[PBEsol] SrGaH5 [P21]: atomic volume = 11.5 Å^3/atom
[r2SCAN] CsPdBr3 [C2/m]: atomic volume = 37.5 Å^3/atom